## bare TiN(100), reaction C2H5S* → C2H4 + SH* at a full inhibitor layer of diethyl disulfide (bound by Et2S2 → 2 C2H5S*; 2.8 per nm²), 1.78 nm² cell
optB88-vdW//r²SCAN+rVV10 results
remark: r2SCAN+rVV10 missed its lab check on layers' densities and losses; a lower path may exist
activation energy E_a: 2.01 eV

## bare Pt(111), reaction C4H7O* → C3H7* + CO* at a full inhibitor layer of butanal (bound by butanal → C4H7O* + ½ H2; 5.4 per nm²), 1.67 nm² cell
rev-vdW-DF2//r²SCAN+rVV10 results
remark: r2SCAN+rVV10 missed its lab check on layers' densities and losses; the reference surface relaxed to a lower form
activation energy E_a: 1.69 eV